Mg$_{3}$Ag$_{4}$Al (I4/mmm), calcium on the magnesium site (Ca$_{Mg}$) (14-fold site), 1/15 substitution / r²SCAN / lattice constant a 4.637 Å / lattice constant c 13.21 Å / mean distance from the doped site to its 14 nearest neighbours 3.136 Å / change in volume per atom 2.038 %